Calculated properties

At the DFT-PBEsol level, CGeTi2 MAX phase [P6_3/mmc, No. 194] (+2% isotropic strain within the (0001) plane) shows a basal-plane ρe-ph at room temperature of 16.12 μΩ-cm, a phonon-limited resistivity along the c axis at room temperature of 23.09 μΩ-cm, an EPC constant λ of 0.344 and an electron mean free path (EMFP) at room temperature of 7.789 nm. Experiment gives unstrained CGeTi2 (211 MAX phase, P63/mmc) a resistivity of 30 μΩ cm (300 K).
According to GW (G0W0 from PBE), rock-salt CaO [Fm-3m] (+0.8% uniaxial strain along [111]) has a computed bandgap energy of 5.9 eV. Experiment gives unstrained CaO (Fm-3m) a band gap of 7.0 eV.